First-principles data

crystal  symmetry  functional  result
rhombohedral NbGa$_{31}$Sb$_{8}$As$_{24}$  R3m  r²SCAN+rVV10  rigidity modulus 41 GPa; modulus of elasticity in tension 103 GPa
ilmenite-type CdSnO$_{3}$  -  r2SCAN meta-GGA  equilibrium crystal shape (ECS) elongation 1; flatness of the minimum-surface-energy crystal shape 1.82; surface area fraction of the dominant form on the equilibrium crystal shape 24 %; Wulff-shape surface energy Σγ_hkl A$_{hkl}$/ΣA_hkl 1.06 J/m^2; ΔE$_{f}$ (5 nm particle) -1.529 eV/atom; Wulff shape sphericity Ψ 0.895